1. Ta2SSe3 (space group R3m), sheet, 1 layer: PBE+D3(BJ) energy of cleavage 0.57 J/m2
2. ordered InSe$_{0.5}$S$_{0.5}$ (space group #160), two-dimensional (2D) nanosheet, 1L: PET-OMAD-S+D3(BJ) (machine-learned potential) energy of cleavage 0.49 J/m2
3. β-indium monoselenide, two-dimensional (2D) nanosheet, 1L: PET-MAD-S 1.6+D3(BJ) (machine-learned potential) energy of cleavage 0.30 J/m2
4. Nb1 S6 Sn1 V1 (space group #8), two-dimensional (2D) nanosheet, 1L: PBE+D3(BJ) energy of cleavage 0.48 J/m2
5. ordered In$_{0.5}$Ga$_{0.5}$Se (space group #186), two-dimensional (2D) nanosheet, thickness of 3 layers: PBE+D3(BJ) energy of cleavage 0.31 J/m2
6. S5 Te1 W3 (space group #8), two-dimensional (2D) nanosheet, thickness of 2 layers: PBE+D3(BJ) energy of cleavage 0.58 J/m2
7. 1T-platinum diselenide, two-dimensional (2D) nanosheet, thickness of 4 layers: LDA energy of cleavage 0.43 J/m2
8. GST124 (GeSb$_2$Te$_4$) (space group #160), two-dimensional (2D) nanosheet, 1L: optB88-vdW energy of cleavage 0.40 J/m2
9. α-gallium germanium telluride, two-dimensional (2D) nanosheet, thickness of 2 layers: MACE-MPA-0+D3(BJ) (machine-learned potential) energy of cleavage 0.25 J/m2
10. Sb2S3 (space group R-3m), sheet, 3 layers: optB88-vdW energy of cleavage 0.42 J/m2
11. Mo1 Se1 Te1 (space group #62), two-dimensional (2D) nanosheet, thickness of 2 layers: r2SCAN+D3(BJ) energy of cleavage 0.43 J/m2
12. ordered WSe$_{1.5}$S$_{0.5}$ (space group #8), two-dimensional (2D) nanosheet, 1L: PBE+D3(BJ) energy of cleavage 0.57 J/m2
13. Bi2 Sb2 Se3 Te3 (space group #12), two-dimensional (2D) nanosheet, thickness of 2 layers: PBEsol+D3 (remark: doubtful: it includes the strain energy of another functional's geometry) energy of cleavage 0.56 J/m2
14. WMoS3Te (space group Pmn21), sheet, 1 layer: MACE-MPA-0+D3(BJ) (machine-learned potential) energy of cleavage 0.51 J/m2
15. Mo1 S3 Se1 W1 (space group #6), two-dimensional (2D) nanosheet, thickness of 3 layers: PBE+D3(BJ) energy of cleavage 0.59 J/m2
16. I6 Pb1 Sn1 (space group #146), two-dimensional (2D) nanosheet, thickness of 2 layers: rev-vdW-DF2 energy of cleavage 0.23 J/m2